Formula; System; Method; Remark; Result
monolayer ZrS2 on a polar monolayer of α-In2Se3-type Ga2Se3; 1×1 on 1×1 cells, the polar layer strained to fit, the polar layer's dipole away from ZrS2, which lies on its sixfold side; HSE06 on r²SCAN+rVV10 geometries; not checked against measurements; "ΔEv (ZrS2 edge minus polar-layer edge) -0.719 eV; vacuum-aligned VBM of ZrS2 (vacuum taken below the polar layer) -5.724 eV; ΔEC (ZrS2 − polar layer) -0.557 eV; ECB of ZrS2 on the vacuum scale (zero in the vacuum beneath the polar layer) -3.718 eV"
WS2(1L)/Ga2S3(1L) stack (polar Ga2S3, α-In2Se3 prototype); 2×2 on √3×√3 R30°, polar layer lattice-matched by strain and polarized away from WS2, contact on its octahedral side; r²SCAN+rVV10; not checked against measurements; "ΔEv (WS2 edge minus polar-layer edge) 1.330 eV; vacuum-aligned VBM of WS2 (vacuum taken below the polar layer) -4.423 eV; ΔEC (WS2 − polar layer) 1.174 eV; ECB of WS2 on the vacuum scale (zero in the vacuum beneath the polar layer) -2.464 eV"
SiO2 on Ge(001); at interface 2; TASK; "one small model of the interface; the same calculation in HSE06 missed its lab check"; "hole barrier from Ge into amorphous SiO2 (VBM of Ge minus VBM of amorphous SiO2) 3.41 eV; CBO, CBM of a-SiO2 minus CBM of Ge 4.37 eV"
GeO2 on Ge(001); at interface 1; r²SCAN; "one small model of the interface; the same calculation in HSE06 missed its lab check"; "hole barrier from Ge into amorphous GeO2 (VBM of Ge minus VBM of amorphous GeO2) 2.88 eV; CBO, CBM of a-GeO2 minus CBM of Ge 0.79 eV"
SiO2 on Si(111); at interface 1; r²SCAN; "one small model of the interface; the same calculation in HSE06 missed its lab check"; "hole barrier from Si into amorphous SiO2 (VBM of Si minus VBM of amorphous SiO2) 2.93 eV; CBO, CBM of a-SiO2 minus CBM of Si 2.67 eV"
stack of SiO2 on relaxed Si0.5Ge0.5(001); at interface 2; TASK; "one small model of the interface; the alloy is an ordered stand-in; the same calculation in HSE06 missed its lab check"; "height of the Si0.5Ge0.5 valence band maximum above that of amorphous SiO2 4.02 eV; conduction band offset (CBO) of amorphous SiO2 relative to Si0.5Ge0.5, positive if the amorphous SiO2 CBM is higher 3.58 eV"
single MoS2 sheet placed on a single polar sheet of CuGaP2Se6; cells: 2×2 on 1×1, polar layer: strained to match, dipole toward MoS2, Cu side at the interface; HSE06 on r²SCAN+rVV10 geometries; not checked against measurements; "ΔEv (MoS2 edge minus polar-layer edge) -0.239 eV; vacuum-aligned VBM of MoS2 (vacuum taken below the polar layer) -6.669 eV; ΔEC (MoS2 − polar layer) -0.024 eV; ECB of MoS2 on the vacuum scale (zero in the vacuum beneath the polar layer) -4.505 eV"
In0.5Ga0.5As coherently strained to InP(001); at interface 1; HSE; "the alloy is an ordered stand-in; this method missed its lab check"; valence band offset (VBM of In0.5Ga0.5As less that of InP) 0.46 eV
MoSe2(1L)/In2S3(1L) stack (polar In2S3, α-In2Se3 prototype); cells: 2×2 on √3×√3, twist: 30°, polar layer: strained to match, dipole toward MoSe2, fourfold side at the interface; rev-vdW-DF2 with spin-orbit coupling; not checked against measurements; "ΔEv (MoSe2 edge minus polar-layer edge) 0.141 eV; vacuum-aligned VBM of MoSe2 (vacuum taken below the polar layer) -6.908 eV; ΔEC (MoSe2 − polar layer) 0.295 eV; ECB of MoSe2 on the vacuum scale (zero in the vacuum beneath the polar layer) -5.488 eV"
stack of SiO2 on diamond(111); at interface 1; TASK; "one small model of the interface; the same calculation in HSE06 missed its lab check"; "valence band offset (VBM of diamond less that of amorphous SiO2) 3.92 eV; conduction band offset (CBM of amorphous SiO2 less that of diamond) 0.26 eV"
Al2O3 on Si(001) with a SiO2 interlayer; interface 1, the upper (001) face of Si against SiO2; TASK; "one small model of the interface; the same calculation in HSE06 missed its lab check"; "hole barrier from Si into amorphous SiO2 (VBM of Si minus VBM of amorphous SiO2) 3.61 eV; CBO, CBM of a-SiO2 minus CBM of Si 3.89 eV"
stack of pseudomorphic Si0.5Ge0.5 on Si(001); at interface 2; r²SCAN; the same calculation in HSE06 missed its lab check; valence band offset (VBM of Si0.5Ge0.5 less that of Si) 0.48 eV
stack of HfO2 on GaN(0001); heterointerface 2, N-polar GaN(000-1)/HfO2; HISS; "one small model of the interface; the same calculation in HSE06 missed its lab check"; "height of the GaN valence band maximum above that of amorphous HfO2 0.84 eV; conduction band offset (CBO) of amorphous HfO2 relative to GaN, positive if the amorphous HfO2 CBM is higher 1.46 eV"
HfO2 on Si(110) with a SiO2 interlayer; interface 2, the first interface of SiO2 with HfO2; HISS; "one small model of the interface; the same calculation in HSE06 missed its lab check"; "ΔEV, EV(a-SiO2) − EV(a-HfO2) -1.00 eV; ΔEC = EC(a-HfO2) − EC(a-SiO2) -1.19 eV"
In0.5Ga0.5P coherently strained to GaAs(001); at interface 1; r²SCAN; "the alloy is an ordered stand-in; the same calculation in HSE06 missed its lab check"; valence band offset (VBM of GaAs less that of In0.5Ga0.5P) 0.31 eV
a stack of pseudomorphic Al0.25Ga0.75N on GaN(0001); interface 1, the Ga face, (0001), of GaN against Al0.25Ga0.75N; r²SCAN; "the alloy is an ordered stand-in; the same calculation in HSE06 missed its lab check"; valence band offset (VBM of GaN less that of Al0.25Ga0.75N) 0.21 eV
stack of SiO2 on 4H-SiC(1-100); at interface 1; r²SCAN; "one small model of the interface; the same calculation in HSE06 missed its lab check"; "valence band offset (VBM of 4H-SiC less that of amorphous SiO2) 1.72 eV; conduction band offset (CBM of amorphous SiO2 less that of 4H-SiC) 2.04 eV"
a stack of amorphous HfO2 on amorphous In2O3; interface 2; HISS; "one small model of the interface; the same calculation in HSE06 missed its lab check"; "ΔEV, EV(a-In2O3) − EV(a-HfO2) 0.02 eV; ΔEC = EC(a-HfO2) − EC(a-In2O3) 3.37 eV"
single WS2 sheet placed on a single polar sheet of CuInP2S6; cells: 2×2 on 1×1, polar layer: strained to match, dipole toward WS2, Cu side at the interface; optB86b-vdW; not checked against measurements; "ΔEv (WS2 edge minus polar-layer edge) 0.252 eV; vacuum-aligned VBM of WS2 (vacuum taken below the polar layer) -6.306 eV; ΔEC (WS2 − polar layer) 0.783 eV; ECB of WS2 on the vacuum scale (zero in the vacuum beneath the polar layer) -4.410 eV"
monolayer MoSe2 on a polar monolayer of CuBiP2Se6; 2×2 on 1×1 cells, the polar layer strained to fit, the polar layer's dipole away from MoSe2, which lies on its side without the Cu; optB86b-vdW; not checked against measurements; "ΔEv (MoSe2 edge minus polar-layer edge) 0.483 eV; vacuum-aligned VBM of MoSe2 (vacuum taken below the polar layer) -5.138 eV"
monolayer Bi2Se3 supported on a monolayer of polar α-phase In2Se3; (1×1) on (1×1), polar sheet strained to be commensurate, its out-of-plane polarisation away from the Bi2Se3 stacked on its six-fold coordinated side; rev-vdW-DF2; not checked against measurements; "ΔEv (Bi2Se3 edge minus polar-layer edge) 0.435 eV; vacuum-aligned VBM of Bi2Se3 (vacuum taken below the polar layer) -5.053 eV; ΔEC (Bi2Se3 − polar layer) 0.385 eV; ECB of Bi2Se3 on the vacuum scale (zero in the vacuum beneath the polar layer) -4.262 eV"
stack of SiO2 on relaxed Si0.25Ge0.75(001); at interface 2; HISS; "one small model of the interface; the alloy is an ordered stand-in; the same calculation in HSE06 missed its lab check"; "height of the Si0.25Ge0.75 valence band maximum above that of amorphous SiO2 4.92 eV; conduction band offset (CBO) of amorphous SiO2 relative to Si0.25Ge0.75, positive if the amorphous SiO2 CBM is higher 2.51 eV"
HfSe2(1L)/In2S3(1L) stack (polar In2S3, α-In2Se3 prototype); 1×1 top layer, 1×1 polar bottom layer strained to fit, its intrinsic dipole pointing to HfSe2 above its fourfold side; rev-vdW-DF2; not checked against measurements; "ΔEv (HfSe2 edge minus polar-layer edge) -0.229 eV; vacuum-aligned VBM of HfSe2 (vacuum taken below the polar layer) -7.160 eV; ΔEC (HfSe2 − polar layer) -0.899 eV; ECB of HfSe2 on the vacuum scale (zero in the vacuum beneath the polar layer) -6.674 eV"
a stack of Si4O5N2 on Si(001); interface 2; r²SCAN; "one small model of the interface; the same calculation in HSE06 missed its lab check"; "hole barrier from Si into amorphous Si4O5N2 (VBM of Si minus VBM of amorphous Si4O5N2) 1.81 eV; CBO, CBM of a-Si4O5N2 minus CBM of Si 2.47 eV"
BN(1L)/Ga2Se3(1L) stack (polar Ga2Se3, α-In2Se3 prototype); √7×√7 on √3×√3 cells, rotated by 11°, the polar layer strained to fit, the polar layer's dipole away from BN, which lies on its sixfold side; optB86b-vdW; not checked against measurements; "ΔEv (BN edge minus polar-layer edge) 0.033 eV; vacuum-aligned VBM of BN (vacuum taken below the polar layer) -5.086 eV"
a stack of HfO2/SiO2 on Si0.75Ge0.25(001) strained to Si; interface 1, the upper (001) face of Si0.75Ge0.25 against SiO2; HISS; "one small model of the interface; the alloy is an ordered stand-in; the same calculation in HSE06 missed its lab check"; "height of the Si0.75Ge0.25 valence band maximum above that of amorphous SiO2 4.73 eV; conduction band offset (CBO) of amorphous SiO2 relative to Si0.75Ge0.25, positive if the amorphous SiO2 CBM is higher 2.64 eV"
a stack of HfO2 on Ga-terminated GaAs(001); interface 1, the upper cation-terminated (001) face of GaAs against HfO2; TASK; "one small model of the interface; the same calculation in HSE06 missed its lab check"; "height of the GaAs valence band maximum above that of amorphous HfO2 1.73 eV; conduction band offset (CBO) of amorphous HfO2 relative to GaAs, positive if the amorphous HfO2 CBM is higher 2.02 eV"
a stack of Si2N2O on Si(001); interface 2; TASK; "one small model of the interface; the same calculation in HSE06 missed its lab check"; "hole barrier from Si into amorphous Si2N2O (VBM of Si minus VBM of amorphous Si2N2O) 1.65 eV; CBO, CBM of a-Si2N2O minus CBM of Si 2.64 eV"
stack of nitrided SiO2 on Si0.75Ge0.25(110) strained to Si; at interface 1; HSE; "one small model of the interface; this method missed its lab check"; "height of the Si0.75Ge0.25 valence band maximum above that of amorphous SiO2 3.77 eV; conduction band offset (CBO) of amorphous SiO2 relative to Si0.75Ge0.25, positive if the amorphous SiO2 CBM is higher 2.80 eV"
stack of orthorhombic Hf0.5Zr0.5O2(100) on amorphous Al2O3; at interface 1; TASK; "one small model of the interface; the same calculation in HSE06 missed its lab check"; "valence band offset (VBM of orthorhombic Hf0.5Zr0.5O2 less that of amorphous Al2O3) -0.44 eV; conduction band offset (CBM of amorphous Al2O3 less that of orthorhombic Hf0.5Zr0.5O2) 1.36 eV"
a-HfO2/a-InGaZnO4 interface system; at interface 2; TASK; "one small model of the interface; the same calculation in HSE06 missed its lab check"; "ΔEV, EV(a-InGaZnO4) − EV(a-HfO2) -0.39 eV; ΔEC = EC(a-HfO2) − EC(a-InGaZnO4) 3.24 eV"
ZrO2 on Si(001) with a SiO2 interlayer; interface 2, the first interface of SiO2 with ZrO2; r²SCAN; "one small model of the interface; the same calculation in HSE06 missed its lab check"; "ΔEV, EV(a-SiO2) − EV(a-ZrO2) -0.24 eV; ΔEC = EC(a-ZrO2) − EC(a-SiO2) -2.13 eV"